When SrAc<sub>2</sub>Te<sub>7</sub> (#65) is calculated with r2SCAN+rVV10, the net magnetization is 0.00 μ_B/atom.
We ran r2SCAN+rVV10 on ZnGeBr2F2 (C2) and found that its net magnetization is 0.00 μ_B/atom.
When calcium wolframate (#141) is calculated with r2SCAN+rVV10, the net magnetization is 0.00 μ_B/atom.
We ran r2SCAN on SrZnOSe (P63mc) and found that its net magnetization is 0.00 μ_B/atom.
We ran r2SCAN on SrCaH<sub>2</sub>Br<sub>2</sub> (#99) and found that its net magnetization is 0.00 μ_B/atom.
We ran r2SCAN+rVV10 on ScInCl<sub>6</sub> (#146) and found that its net magnetization is 0.00 μ_B/atom.
When sodium technetate(VII) (#121) is calculated with r2SCAN, the net magnetization is 0.00 μ_B/atom.
When RaBa<sub>3</sub>Nb<sub>4</sub>O<sub>14</sub> (#4) is calculated with r2SCAN, the net magnetization is 0.00 μ_B/atom.
When Li<sub>2</sub>TbTl (#225) is calculated with r2SCAN (remark: 4f moments left out), the net magnetization is 0.00 μ_B/atom.
When CsZr<sub>2</sub>Te<sub>6</sub> (#71) is calculated with LDA, the net magnetization is 0.00 μ_B/atom.
We ran r2SCAN on NaTaSi<sub>2</sub>O<sub>7</sub>·3H<sub>2</sub>O (#1) and found that its net magnetization is 0.00 μ_B/atom.
We ran r2SCAN+rVV10 on LiBe<sub>2</sub>O<sub>2</sub> (#166) and found that its net magnetization is 0.00 μ_B/atom.
When Ta<sub>5</sub>GeB<sub>2</sub> (#140) is calculated with PBE, the net magnetization is 0.00 μ_B/atom.
When Ca<sub>3</sub>InH (#221) is calculated with r2SCAN, the net magnetization is 0.00 μ_B/atom.
When CdSbSe<sub>2</sub>I (#160) is calculated with r2SCAN, the net magnetization is 0.00 μ_B/atom.
When HgICl (#26) is calculated with r2SCAN+rVV10, the net magnetization is 0.00 μ_B/atom.
We ran r2SCAN+rVV10 on CaCuSbAs (#129) and found that its net magnetization is 0.00 μ_B/atom.
When Pb2SnGeS4 (Cm) is calculated with r2SCAN, the net magnetization is 0.00 μ_B/atom.
When NaCa<sub>4</sub>(BO<sub>3</sub>)<sub>3</sub> (#1) is calculated with r2SCAN, the net magnetization is 0.00 μ_B/atom.
When CsAu<sub>3</sub> (#148) is calculated with r2SCAN, the net magnetization is 0.00 μ_B/atom.
When disodium peroxide (#12) is calculated with r2SCAN, the net magnetization is 0.00 μ_B/atom.
When chalcopyrite zinc silicon diarsenide is calculated with HSE06, the net magnetization is 0.00 μ_B/atom.
When RbHClF (#8) is calculated with PBEsol, the net magnetization is 0.00 μ_B/atom.
We ran r2SCAN+rVV10 on RbKCl2F2 (I4mm) and found that its net magnetization is 0.00 μ_B/atom.
When 1T-titanium(IV) telluride is calculated with r2SCAN, the net magnetization is 0.00 μ_B/atom.
We ran PBEsol on Tl<sub>3</sub>Ag<sub>2</sub>Te<sub>6</sub> (#139) and found that its net magnetization is 0.00 μ_B/atom.
When ScMoGe (#129) is calculated with r2SCAN, the net magnetization is 0.00 μ_B/atom.
When Sr<sub>2</sub>PdPtP<sub>2</sub> (#44) is calculated with r2SCAN, the net magnetization is 0.00 μ_B/atom.
We ran r2SCAN on KLi2Br3 (Cmc21) and found that its net magnetization is 0.00 μ_B/atom.
We ran r2SCAN on YH3 (I4/mmm) and found that its net magnetization is 0.00 μ_B/atom.
When La5MgAl2 (Amm2) is calculated with PBEsol, the net magnetization is 0.00 μ_B/atom.
When Ag3HS2 (R-3m) is calculated with r2SCAN, the net magnetization is 0.00 μ_B/atom.